Calculated properties

Within r²SCAN, monoclinic LaMg9Rh3 (C2/m) is found to have a mean Bader basin volume (La) of 26.2 Å³, a mean Bader basin volume (Mg) of 9.6 Å³ and a mean Bader basin volume (Rh) of 48.4 Å³.
rhombohedral Na4ZnU3N8 (R-3m) was studied in r²SCAN, where its mean Bader basin volume (Na) equals 8.8 Å³, its mean Bader basin volume (Zn) equals 12.0 Å³, its mean Bader basin volume (U) equals 15.5 Å³ and its mean Bader basin volume (N) equals 16.4 Å³.
Li2EuGeS4 (I-42m) was studied in r²SCAN, where its mean Bader basin volume (Li) equals 3.8 Å³, its mean Bader basin volume (Eu) equals 20.7 Å³, its mean Bader basin volume (Ge) equals 12.1 Å³ and its mean Bader basin volume (S) equals 31.0 Å³.
Within r²SCAN, D022 VAl3 (I4/mmm) is found to have a mean Bader basin volume (V) of 14.7 Å³ and a mean Bader basin volume (Al) of 14.3 Å³.